{"compound": "BaNiSc2S4", "space_group": "Cmcm", "method": "r2SCAN shifted to the HSE06 gap", "static refractive index n(0)": 3.26, "high-frequency dielectric constant": 10.6, "n(589 nm)": 3.81, "birefringence in the long-wavelength limit": 0.396, "birefringence Δn at 589 nm": 1.712, "direct optical absorption onset E_onset at 1 μm⁻¹ [eV]": 0.88}
{"compound": "TaVGe", "space_group": "P4/nmm", "method": "r2SCAN meta-GGA", "remark": "elastically unstable", "elastic modulus c11 [GPa]": 219, "elastic modulus c12 [GPa]": 235, "elastic modulus c13 [GPa]": 122, "elastic modulus c33 [GPa]": 363, "elastic modulus c44 [GPa]": 89.2, "elastic modulus c66 [GPa]": 195}
{"compound": "C12H32Er2O22", "space_group": "P-1", "method": "HSE06 hybrid DFT", "remark": "4f levels left out", "calculated minimum direct band gap [eV]": 7.06}
{"compound": "La8PtP3Te4", "space_group": "R-3m", "method": "r2SCAN+rVV10", "elastic modulus c11 [GPa]": 111, "elastic modulus c12 [GPa]": 38.6, "elastic modulus c13 [GPa]": 48.5, "elastic modulus c33 [GPa]": 98.9, "elastic modulus c44 [GPa]": 48.4, "elastic modulus c14 [GPa]": -17.7}
{"compound": "Zr6MnBi2", "space_group": "P-62m", "method": "r2SCAN meta-GGA", "mean net atomic charge of Zr from Bader analysis [e]": 0.90, "mean net atomic charge of Mn from Bader analysis [e]": -2.00, "mean net atomic charge of Bi from Bader analysis [e]": -1.71}
{"compound": "Ru6GaAl5", "space_group": "Immm", "method": "r2SCAN meta-GGA", "Re(ε) at 633 nm": -4.0, "imaginary dielectric function ε2(633 nm)": 2.8}
{"compound": "SrCdBiH", "space_group": "P4/nmm", "method": "r2SCAN meta-GGA", "first-order pressure coefficient of the electronic gap [meV/GPa]": 9.3, "calculated band gap volume deformation potential [eV]": -0.32, "calculated direct band gap deformation potential ∂Eg,dir/∂ln V [eV]": -0.32, "modulus of hydrostatic compression [GPa]": 34.7}
{"compound": "EuZrSi3O9", "space_group": "P-6c2", "method": "r2SCAN meta-GGA", "magnetization M [μ_B/atom]": 0.50}
{"compound": "Sc4VRu5", "space_group": "P4/mmm", "system": "99Ru Mössbauer spectrum", "method": "r2SCAN meta-GGA", "⟨δ⟩ relative to Ru metal [mm/s]": -0.07}
{"compound": "ZnAlSbTe", "space_group": "R3m", "method": "r2SCAN+rVV10", "elastic modulus c11 [GPa]": 97.6, "elastic modulus c12 [GPa]": 34.8, "elastic modulus c13 [GPa]": 28.9, "elastic modulus c33 [GPa]": 105, "elastic modulus c44 [GPa]": 25.3, "elastic modulus c14 [GPa]": -8.6}
{"compound": "AgGeSbO5", "space_group": "C2/c", "method": "r2SCAN meta-GGA", "first-order pressure coefficient of the electronic gap [meV/GPa]": 26.5, "calculated band gap volume deformation potential [eV]": -2.91, "modulus of hydrostatic compression [GPa]": 110}
{"compound": "Cu2FeCl6", "space_group": "Ima2", "method": "r2SCAN+U+rVV10", "calculated band gap [eV]": 0.67}